{"formula": "YNi4ZnSn2", "sg": "No. 166", "xc": "r²SCAN", "yttrium 4d occupation number per atom": 2.2, "barycentre of the filled part of the Y 4d band referenced to the Fermi energy [eV]": -2.15, "nickel 3d occupation number per atom": 9.0, "barycentre of the filled part of the Ni 3d band referenced to the Fermi energy [eV]": -1.84, "zinc 3d occupation number per atom": 10, "barycentre of the filled part of the Zn 3d band referenced to the Fermi energy [eV]": -7.54}
{"formula": "RbPa2SbS8", "sg": "No. 8", "xc": "r2SCAN+rVV10", "rubidium 4p occupation number per atom": 6.0, "Rb 4p-band center vs. VBM (occupied states) [eV]": -10.13, "protactinium 6d occupation number per atom": 2.7, "protactinium 5f occupation number per atom": 1.6, "Pa 5f-band center vs. VBM (occupied states) [eV]": -1.69, "antimony 5s occupation number per atom": 1.8}
{"formula": "RbCdNpTe3", "sg": "P21/m", "xc": "r2SCAN+rVV10", "rubidium 4p occupation number per atom": 6.0, "Rb 4p-band center vs. VBM (occupied states) [eV]": -11.76, "cadmium 4d occupation number per atom": 10, "Cd 4d-band center vs. VBM (occupied states) [eV]": -9.34, "neptunium 6d occupation number per atom": 2.0, "neptunium 5f occupation number per atom": 4.2}
{"formula": "Dy2Co2Al", "sg": "Immm", "xc": "r²SCAN", "dysprosium 5d occupation number per atom": 2.2, "barycentre of the filled part of the Dy 5d band referenced to the Fermi energy [eV]": -2.14, "cobalt 3d occupation number per atom": 7.9, "barycentre of the filled part of the Co 3d band referenced to the Fermi energy [eV]": -1.92, "aluminum 3p occupation number per atom": 2.4, "barycentre of the filled part of the Al 3p band referenced to the Fermi energy [eV]": -2.52}
{"formula": "Ag2Au8Sb", "sg": "P4/mmm", "xc": "r²SCAN", "antimony 5p occupation number per atom": 3.5, "barycentre of the filled part of the Sb 5p band referenced to the Fermi energy [eV]": -3.79}
{"formula": "CeFeSb2", "sg": "C2/m", "xc": "r²SCAN", "antimony 5s occupation number per atom": 1.6, "barycentre of the filled part of the Sb 5s band referenced to the Fermi energy [eV]": -9.54, "antimony 5p occupation number per atom": 3.6, "barycentre of the filled part of the Sb 5p band referenced to the Fermi energy [eV]": -2.95}
{"formula": "SbTeSe", "sg": "C2/m", "xc": "r2SCAN+rVV10", "antimony 5s occupation number per atom": 1.8, "barycentre of the filled part of the Sb 5s band referenced to the Fermi energy [eV]": -8.87, "antimony 5p occupation number per atom": 2.7, "tellurium 5s occupation number per atom": 1.9, "barycentre of the filled part of the Te 5s band referenced to the Fermi energy [eV]": -11.10, "tellurium 5p occupation number per atom": 4.1}
{"formula": "TlPaCl6", "sg": "No. 148", "xc": "r2SCAN+rVV10", "thallium 6s occupation number per atom": 2.0, "Tl 6s-band center vs. VBM (occupied states) [eV]": -2.57, "thallium 6p occupation number per atom": 0.6, "protactinium 6d occupation number per atom": 2.5, "protactinium 5f occupation number per atom": 1.6, "Pa 5f-band center vs. VBM (occupied states) [eV]": -1.38}